crystal	space group	theory	result
CsTl2AcCl6	R3, rhombohedral	r²SCAN+rVV10	formation enthalpy -2.06 eV per atom
Hf4GaBi	I422, tetragonal	DFT-r2SCAN	Ga–Bi nearest-neighbor distance 2.74 Å; NN Hf–Hf separation 2.90 Å
NiTeO4	Imma, orthorhombic	r²SCAN+U+rVV10 shifted to the HSE06 gap	na(589 nm) 2.01; index of refraction for b-polarized light (589 nm) 2.02; real part of the refractive index for E ∥ c at 589 nm 1.83
YZrCu2Ga2	P-6m2	DFT-r2SCAN	total magnetic moment per atom 0.12 μB/atom